Relaxed structures from a DFT study of atomic P adsorbed on Si-terminated Mo5Si3(110)

They can include metastable forms and reference structures, such as a clean host or a free molecule. Learned potentials proposed many of the starting structures, and made any amorphous part.

A slab (Mo30PSi24), relaxed in rev-vdW-DF2 with the first 21 atoms held:
55
Lattice="10.0396 0 0 -0.743 10.012 0 0 0 22.5" pbc="T T F"
Si 9.141 0.834 6
Si 7.344 2.503 6
Si 5.547 4.172 6
Si 3.75 5.84 6
Si 1.953 7.509 6
Si 0.156 9.178 6
Mo 6.842 0.161 7.01
Mo 1.4 1.508 7.01
Mo 3.248 3.498 7.01
Mo 7.846 4.845 7.01
Mo -0.346 6.835 7.01
Mo 4.251 8.183 7.01
Si 4.121 0.834 7.129
Si 0.527 4.172 7.129
Si 6.973 7.509 7.129
Mo 8.93 2.409 8.058
Mo 5.758 2.597 8.058
Mo 5.335 5.746 8.058
Mo 2.164 5.935 8.058
Mo 1.741 9.083 8.058
Mo 8.61 9.272 8.058
Mo 4.996 0.011 9.432
Si 0.765 0.836 9.385
Si 7.458 0.852 9.389
Mo 3.235 1.645 9.432
Mo 1.405 3.351 9.429
Si 3.892 4.163 9.389
Si 7.217 4.168 9.387
Mo -0.355 4.991 9.414
Mo 7.855 6.69 9.414
Si 0.279 7.509 9.382
Si 3.629 7.499 9.385
Mo 6.089 8.324 9.429
Mo 2.141 5.908 10.73
Mo 1.756 9.099 10.742
Mo 8.585 9.247 10.73
Mo 8.947 2.429 10.763
Mo 5.744 2.582 10.769
Mo 5.355 5.764 10.763
Mo 6.81 0.08 11.729
Mo 1.409 1.517 11.74
Mo 3.171 3.459 11.729
Mo -0.365 6.815 11.739
Mo 4.261 8.193 11.74
Si 4.12 0.833 11.845
Si 0.503 4.174 11.833
Mo 7.878 4.882 11.765
Si 6.977 7.486 11.833
Si 9.128 0.8 12.754
Si 7.322 2.407 12.776
Si 5.451 4.141 12.776
Si 3.717 5.825 12.753
Si 1.944 7.503 12.758
Si 0.15 9.168 12.758
P 7.198 4.148 14.178
